Calculated properties

[ωB97M-V/SMD//B3LYP-D4 with no outer waters] aqueous [IrCl(OH)(H2O)4]⁺, octahedral, singlet: Wiberg index for the iridium–chlorine bond = 0.57, Wiberg bond index (WBI) between Ir and the hydroxo ligand = 0.58, smallest WBI between Ir and a coordinated water molecule = 0.28, highest WBI among the Ir–H2O bonds = 0.38